{"formula": "ZnCr2O4", "sg": "Fd-3m", "case": "+1.2% biaxial strain in the (001) plane", "xc": "MACE-MPA-0 (machine-learned potential)", "remark": "not the ground state", "strain energy [meV per atom]": 2.067, "⟨σ∥⟩ (tension positive) [GPa]": 2.548}
{"formula": "WMoSi4", "sg": "C2/m", "case": "uniaxial [100] strain of +2%, laterally clamped", "xc": "PET-OMat-S (machine-learned potential)", "strain energy [meV per atom]": 7.364, "uniaxial tensile stress (negative in compression) [GPa]": 8.437}